Calculated properties

crystal  case  theory  remark  result
clean (111) facet of Cu  reaction HfCp(NMe2)3 → Hf(C5H5)(NMe2)2* + NMe2* (HfCp(NMe2)3 = (cyclopentadienyl)tris(dimethylamido)hafnium) at a full inhibitor layer of pyrrole (bound by pyrrole → C4H4N* + ½ H2; 4.0 per nm²), 1.48 nm² supercell  r2SCAN+rVV10  an unconfirmed saddle; the inhibitors move aside, over an unknown barrier  QTAIM charge of the reacting Hf atom at the transition state 2.39 e; QTAIM charge of the reacting N atom at the transition state -1.13 e
amorphous indium zinc oxide with an atomic In:Zn ratio of 1:5  Zn atom (neighbours O at 1.91, 1.95 and 2.02 Å; nearest metal Zn at 2.66 Å; 2.32 Å from the defect) at an O vacancy (charge +1; the missing O was bonded to 1 In and 3 Zn; nearest metals Zn at 1.3 Å, Zn at 1.7 Å, Zn at 2.3 Å, In at 2.6 Å and Zn at 3.3 Å)  HSE06 on r2SCAN geometries  a learned potential made the glass; it may ionize in a larger cell; this form is never the stable one in HSE06  s-orbital spin population in the atom's PAW sphere 0.003 electrons; l = 1 projected spin population in the atom's PAW augmentation sphere 0.001 electrons; d-projected spin population within the atomic PAW sphere 0.005 electrons